Calculated properties

formula, symmetry, system, method, remark, result
Au₂Bi₂Ca₃(100), Cmmm, "outermost layer Au2Bi2Ca3, subsurface Au2Bi2Ca3", r2SCAN+rVV10, -, workfunction 3.87 eV
La₃NbO₇(001), C222₁, "outermost layer La₂O₃, subsurface O, from the bulk band edges", r2SCAN, -, ionisation energy 4.16 eV
GaRu₅Sc₂Si₂, P4/mbm, isolated P solute atom, r2SCAN, it replaces Si, ΔH_sol at saturation 0.11 eV; solute-induced volume change -1.4 Å³ per solute atom
La₃N₃Ni₂P₂(103), I4/mmm, "outermost layer La, subsurface Ni and, on the other side, outermost layer La, subsurface La and Ni", r2SCAN, -, mean surface excess energy per unit area 1.61 J m-2; isotropic part of the mean tensile surface stress 0.1 N/m
NaO₄RhZr, Imma, self-trapped hole (STH), r2SCAN, -, self-trapping energy E_ST 0.28 eV; height of the level above the top of the valence band 0.90 eV; lattice deformation energy 0.62 eV
LiCl·H₂O, Cmcm, hydrogen vacancy, HSE06, -, transition level ε(+/-) measured from the VBM 1.84 eV; transition level ε(+/-) measured down from the CBM 5.10 eV
Bi₂S₆SnSr(101̄1), R3, "outermost layer a half-occupied layer of S, subsurface Sn", r2SCAN+rVV10, -, workfunction 5.87 eV
wurtzite aluminum nitride, -, calcium substitutional on aluminum, HSE06, shallow levels aren't counted, highest stable q 1 e; minimum stable charge -1 e
strontium stannate(011), Imma, "outermost layer Sr, subsurface 2 O, from the bulk band edges", HSE06, -, electron affinity χ 2.40 eV
InS₃Sb, Pnma, tellurium substitutional on antimony, r2SCAN+rVV10 with HSE06 band edges, -, "zero-phonon line for hole capture in charge state 0 1.42 eV; reorganisation energy λ for hole capture by a centre of charge 0 0.74 eV; mean phonon energy ħω for hole capture at q = 0 17 meV; S (Huang–Rhys, lower bound) for h⁺ capture at q = 0 42.9; classical activation energy for non-radiative capture of a hole by the defect with charge 0 0.15 eV; free-to-bound emission peak (radiative hole capture, initial q = 0) 0.68 eV"
Ba₄O₈RhSb, Cmmm, antimony vacancy, HSE06, further charges may be stable, transition level ε(-/4-) measured from the VBM 1.60 eV; transition level ε(-/4-) measured down from the CBM 0.25 eV
S₃SbTl₃, R3m, sulfur vacancy, r2SCAN+rVV10 with HSE06 band edges, further charges may be stable, "zero-phonon line for hole capture in charge state 0 1.01 eV; reorganisation energy λ for hole capture by a centre of charge 0 0.34 eV; mean phonon energy ħω for hole capture at q = 0 20 meV; S (Huang–Rhys, lower bound) for h⁺ capture at q = 0 17.1; classical activation energy for non-radiative capture of a hole by the defect with charge 0 0.33 eV; free-to-bound emission peak (radiative hole capture, initial q = 0) 0.67 eV"
C₁₆H₁₂N₂O₈, P1̄, "hydrogen vacancy, site 2i at 0.24 0.62 0.99", r2SCAN+rVV10 with HSE06 band edges, -, transition level ε(+/0) measured from the VBM 2.10 eV; transition level ε(+/0) measured down from the CBM 1.14 eV
IGZO, P2/m, "fluorine interstitial complexed with a fluorine interstitial, an ordered alloy", HSE06, F_i can rearrange into a lower defect, "pairing energy (Fermi level at the valence band maximum, positive = bound) 1.65 eV; pairing energy (Fermi level in the middle of the gap, positive = bound) 1.39 eV; pairing energy (Fermi level at the conduction band minimum, positive = bound) 0.48 eV; pairing energy (neutral defects, positive = bound) 2.57 eV"
BaC2O4, P-1, "(100) surface, ending in Ba over 2 O, from the bulk band edges", HSE06, -, electron affinity χ 1.65 eV
B₂CNdRh₂(101), I4/mmm, "outermost layer Nd, subsurface Rh", r2SCAN, -, workfunction 2.75 eV